Computed values

Si dangling bond (backed by one Ge, one O and one Si) with added OH near the interface of SiO2 on Si0.5Ge0.5(001) strained to Si, d$_{int}$ = 0.7 Å (in Si$_{0.5}$Ge$_{0.5}$, from interface #2)
functional: DFT-HSE06
remark: one site in one model; the site was built around H, so may be tight; a lower structure may be missing; not checked against measurements
passivation reaction energy (negative if exothermic) exchanging atoms with O2 molecules and H2 molecules (Fermi level at mid-gap of Si0.5Ge0.5): -3.98 eV
passivation reaction energy (negative if exothermic) from H2O, releasing 1/2 H2 (Fermi level at mid-gap of Si0.5Ge0.5): -1.36 eV